[RPBE ΔSCF on r²SCAN+rVV10 geometries] (111)-oriented CoSi2 with a bare surface ending in the atomic planes Si, Co, Si, surface Si atom (bonded to 3 Co and 2 Si, and to C and Mg of the adsorbate; level with the adsorbate-free surface's top heavy atom) beside intact adsorbed MgCp2, coverage 0.91 per nm² (remark: its lab check passed, but had no case like this; partly dissociated, with a bond stretched by over 18%): binding energy of the Si 2p3/2 photoemission line (zero at the Fermi level, calibrated using one measured line) = 99.37 eV, ΔBE(Si 2p3/2) vs. the substrate peak = -0.13 eV
[PBEsol ΔSCF on r²SCAN+rVV10 geometries] bare Mo(110) surface, Si atom (bonded to N and 3 C) of intact adsorbed SiMe3(NMe2), coverage 0.89 per nm² (remark: its lab check passed, but had no case like this; at best metastable, as a reacted form is lower; the hole is probably overscreened in this small cell): binding energy of the Si 2p3/2 photoemission line (zero at the Fermi level, calibrated using one measured line) = 101.31 eV
[RPBE ΔSCF on r²SCAN+rVV10 geometries] bare C54-TiSi2(001), Si atom (bonded to H, and to 2 Si and 2 Ti of the surface) of intact adsorbed Si2H6, coverage 0.64 per nm² (remark: its lab check passed, but had no case like this; the thin slab distorts; the surface is metastable, as it has a lower form; partly dissociated, with a bond stretched by over 18%; at best metastable, as a reacted form is lower): binding energy of the Si 2p3/2 photoemission line (zero at the Fermi level, calibrated using one measured line) = 99.84 eV, ΔBE(Si 2p3/2) vs. the substrate peak = 0.77 eV
[RPBE ΔSCF on r²SCAN+rVV10 geometries] Ir(111), with a quarter layer of O in fcc hollows (2×2), Si atom (in C3H9Si; bonded to 3 C, and to O of the surface) of reacted SiHMe3 (split into C3H9Si (on O) and H (on O)), coverage 0.98 per nm² (remark: its lab check passed, but had no case like this; other products may be lower): binding energy of the Si 2p3/2 photoemission line (zero at the Fermi level, calibrated using one measured line) = 100.84 eV